First-principles data

formula & space group & method & density of states within about 0.2 eV of the Fermi energy [states/eV per atom] \\
\hline
Y$_4$Au$_3$Li & P4/mmm & AM05 & 0.694 \\
Sc$_2$SbAs & R$\bar{3}$m & LAK & 0.149 \\